First-principles data

r2SCAN run on ScNiP (Pnma), r2SCAN structure, axes b < a < c (remark: its Fermi surface is small, so slight doping could change this greatly) finished: ballistic conductance per area (across the (111) plane) = 0.0321 ×10¹⁵ S/m²
HSE06 run on LaRe2Si2 (Imma), r2SCAN structure, axes a < b < c finished: ballistic conductance per area (across the (111) plane) = 0.269 ×10¹⁵ S/m²
TASK run on Nb1 S1 (P6̄m2) (remark: not checked against measurements) finished: ballistic conductance per area (across the (0001) plane) = 1.06 ×10¹⁵ S/m², ballistic conductance per area (across the (10-10) plane) = 0.811 ×10¹⁵ S/m², ballistic conductance per area (across the (11-20) plane) = 0.814 ×10¹⁵ S/m², ballistic conductance per area (across the (10-11) plane) = 0.935 ×10¹⁵ S/m², ballistic conductance per area (mean over all planes) = 0.906 ×10¹⁵ S/m²
r2SCAN+SOC run on YB12 (Fm-3m), r2SCAN structure finished: ballistic conductance per area (across the (001) plane) = 0.358 ×10¹⁵ S/m², ballistic conductance per area (across the (110) plane) = 0.408 ×10¹⁵ S/m², ballistic conductance per area (across the (111) plane) = 0.417 ×10¹⁵ S/m²
HSE06 run on Ba1 Ge2 Li1 (Pnma), structure optimized with r2SCAN, axes chosen so that c > a > b finished: ballistic conductance per area (across the (001) plane) = 0.0588 ×10¹⁵ S/m², ballistic conductance per area (across the (100) plane) = 0.272 ×10¹⁵ S/m², ballistic conductance per area (across the (010) plane) = 0.232 ×10¹⁵ S/m², ballistic conductance per area (across the (110) plane) = 0.227 ×10¹⁵ S/m², ballistic conductance per area (across the (101) plane) = 0.231 ×10¹⁵ S/m², ballistic conductance per area (across the (011) plane) = 0.217 ×10¹⁵ S/m²
PBEsol run on Ag2 La1 Si2 (I4/mmm), r2SCAN-relaxed structure finished: ballistic conductance per area (across the (001) plane) = 0.385 ×10¹⁵ S/m², ballistic conductance per area (across the (100) plane) = 0.369 ×10¹⁵ S/m², ballistic conductance per area (across the (110) plane) = 0.360 ×10¹⁵ S/m², ballistic conductance per area (across the (101) plane) = 0.378 ×10¹⁵ S/m², ballistic conductance per area (across the (111) plane) = 0.369 ×10¹⁵ S/m²
PBEsol run on Ca1 Tl3 (Pm3̄m), r2SCAN-relaxed structure finished: ballistic conductance per area (across the (001) plane) = 0.739 ×10¹⁵ S/m², ballistic conductance per area (across the (110) plane) = 0.776 ×10¹⁵ S/m², ballistic conductance per area (across the (111) plane) = 0.771 ×10¹⁵ S/m²
HSE06 run on Hf1 La3 Sb5 (P6₃/mcm), r2SCAN-relaxed structure (remark: without dispersion, so weakly bound layers or chains may lie too far apart) finished: ballistic conductance per area (across the (0001) plane) = 0.268 ×10¹⁵ S/m², ballistic conductance per area (across the (10-10) plane) = 0.105 ×10¹⁵ S/m², ballistic conductance per area (across the (11-20) plane) = 0.108 ×10¹⁵ S/m², ballistic conductance per area (across the (10-11) plane) = 0.238 ×10¹⁵ S/m²
HSE06 run on PdP3 (Im-3), r2SCAN structure finished: ballistic conductance per area (across the (001) plane) = 0.291 ×10¹⁵ S/m², ballistic conductance per area (across the (110) plane) = 0.290 ×10¹⁵ S/m², ballistic conductance per area (across the (111) plane) = 0.292 ×10¹⁵ S/m²
HSE06 run on Hf3Ir5B2 (P4/mbm), r2SCAN structure finished: ballistic conductance per area (across the (001) plane) = 0.909 ×10¹⁵ S/m², ballistic conductance per area (across the (100) plane) = 0.0610 ×10¹⁵ S/m², ballistic conductance per area (across the (110) plane) = 0.0590 ×10¹⁵ S/m², ballistic conductance per area (across the (101) plane) = 0.853 ×10¹⁵ S/m², ballistic conductance per area (across the (111) plane) = 0.807 ×10¹⁵ S/m²
r2SCAN run on Cd1 Ru1 Y4 (F4̄3m), r2SCAN-relaxed structure finished: ballistic conductance per area (across the (001) plane) = 0.117 ×10¹⁵ S/m², ballistic conductance per area (across the (110) plane) = 0.118 ×10¹⁵ S/m², ballistic conductance per area (across the (111) plane) = 0.117 ×10¹⁵ S/m²
PBEsol run on Pb3 Si1 Zr5 (P6₃/mcm), r2SCAN-relaxed structure finished: ballistic conductance per area (across the (0001) plane) = 0.418 ×10¹⁵ S/m², ballistic conductance per area (across the (10-10) plane) = 0.242 ×10¹⁵ S/m², ballistic conductance per area (across the (11-20) plane) = 0.246 ×10¹⁵ S/m², ballistic conductance per area (across the (10-11) plane) = 0.378 ×10¹⁵ S/m²